{"formula": "δ′-Ti2N", "case": "(001) surface plane, t_film = 8.8 Å", "xc": "DFT (PBEsol)", "vacuum work function [eV]": 3.61}
{"formula": "Y-Pt-Zn compound YPtZn", "sg": "I4mm, tetragonal", "case": "(110) surface plane, t_film = 12.4 Å", "xc": "revPBE", "vacuum work function [eV]": 3.40}
{"formula": "calcium silicide (CaSi2)", "case": "slab cut parallel to the (11-20) plane, thickness of about 8 Å, with substitution of the outermost Ca by Ba", "xc": "r2SCAN meta-GGA", "vacuum work function [eV]": 2.86}
{"formula": "PtSeTe", "sg": "P3m1, trigonal", "case": "(11-20) surface plane, t_film = 5.9 Å", "xc": "DFT (PBE)", "vacuum work function [eV]": 5.01}
{"formula": "GeCrTe3", "case": "Al_Ge in a sheet, 1 out of 6", "xc": "LAK", "vacuum work function [eV]": 5.07}
{"formula": "K2NiF4-type Sr2VO4", "case": "(001) surface plane, t_film = 6.3 Å", "xc": "DFT (PBEsol)", "vacuum work function [eV]": 1.81}
{"formula": "cobalt platinum germanide (CoPtGe2)", "sg": "Pmn21, orthorhombic", "case": "(100) surface plane, t_film = 7.2 Å", "xc": "DFT (PBE)", "vacuum work function [eV]": 4.61}
{"formula": "theta-CuGa2", "sg": "P4/mmm", "case": "(001) surface, 17.3 Å film", "xc": "DFT-LDA", "vacuum work function [eV]": 4.96}